First-principles data

crystal; symmetry; method; lowest zone-center optical phonon frequency (negative if imaginary) [1/cm]
Al5PBi2Sb2; R3m; PET-OMat-S (machine-learned potential); 29.74